crystal & space group & case & functional & remark & surface energy per unit area [J/m2] \\
\hline
ScIn(1 0 1) & P4/mmm, no. 123 & - & r2SCAN meta-GGA & - & 1.11 \\
ZnIn2GeAs4(1 1 0) & I-42m, no. 121 & - & r2SCAN+rVV10 & - & 0.75 \\
CdIn4Sb4S(3 1 2) & I-4, no. 82 & - & r2SCAN+rVV10 & - & 0.51 \\
TaI2Cl2 & Immm & (013) surface & r2SCAN+rVV10 & - & 0.16 \\
LaPS(0 0 1) & Pnma, no. 62 & - & r2SCAN meta-GGA & - & 0.52 \\
Pr2Pt2In(2 1 0) & P4/mbm, no. 127 & - & GGA-PBEsol & - & 1.21 \\
Li3Cd2In3(01-12) & R3m, no. 160 & - & r2SCAN+rVV10 & - & 0.65 \\
SrSi4O9(11-21) & P321, no. 150 & - & r2SCAN meta-GGA & - & 1.11 \\
FeZn(1 1 0) & P4/mmm, no. 123 & - & r2SCAN meta-GGA & - & 1.84 \\
K4NaNb5O15 & Pm & (10-5) surface & r2SCAN meta-GGA & may be polar & 0.78 \\
SrLa3Te4(2 0 1) & Cmmm, no. 65 & - & r2SCAN+rVV10 & - & 0.55 \\
Ba2BiNbO6(10-14) & R-3, no. 148 & - & r2SCAN meta-GGA & - & 0.64 \\